Calculations on the gas-phase ligand exchange Mo((CH3)3CN)2(N(CH3)2)2 + BH3 → MoH((CH3)3CN)2(N(CH3)2) + BH2N(CH3)2 with ωB97M-V//ωB97X-D3(BJ) (remark: not checked against measurements) yield an enthalpy of reaction at 298 K of -119.6 kJ mol⁻¹, a reaction Gibbs energy Δ_rG at 100 °C and 1 bar of -124.1 kJ mol⁻¹, a reaction Gibbs energy Δ_rG at 200 °C and 1 bar of -126.2 kJ mol⁻¹, a reaction Gibbs energy Δ_rG at 300 °C and 1 bar of -128.4 kJ mol⁻¹ and a reaction Gibbs energy Δ_rG at 400 °C and 1 bar of -130.8 kJ mol⁻¹.